formula & case & method & remark & F vibrational frequency (lower of two transverse modes, frozen lattice) [cm⁻¹] & larger of the two fluorine normal-mode frequencies transverse to the reaction path with the host immobilized [cm⁻¹] \\
\hline
the transition state for diffusion of F into the Si-terminated C54-TiSi2(111) surface & axes a < b < c, 1.5 F atoms/nm², between its most stable site up to 2.15 Å deep and that 2.15 to 4.3 Å deep & rev-vdW-DF2 & the clean surface is partly reconstructed & 216 & 492 \\